Calculated properties

Within LAK on r2SCAN geometries, an O atom (bonded to 2 In and 1 Ga; 3.92 Å from the defect) at an O vacancy holding one H (charge +1; as H on metal; the missing O was bonded to 2 In, 1 Ga and 1 Zn; nearest metals In at 2.0 Å, Zn at 2.2 Å, In at 2.8 Å, Ga at 3.3 Å and Ga at 3.5 Å) in amorphous InGaZnO4 (cooled at 270 K/ps) (remark: such values missed their lab check; a learned potential made the glass; includes a lasting rearrangement of the glass) is found to have a ¹⁷O NMR quadrupolar coupling parameter C_Q of 3.94 MHz.